{"formula": "Sb2AsP", "sg": "R3m", "xc": "r²SCAN+rVV10", "B0 [GPa]": 44}
{"formula": "KDy(C2O4)(SO4)·H2O", "sg": "P2_1/c, no. 14", "xc": "r²SCAN+rVV10", "B0 [GPa]": 57}
{"formula": "GdScSi", "sg": "I4/mmm", "xc": "r2SCAN", "B0 [GPa]": 76}
{"formula": "Ti5VCo6", "sg": "Immm, no. 71", "xc": "r2SCAN", "B0 [GPa]": 167}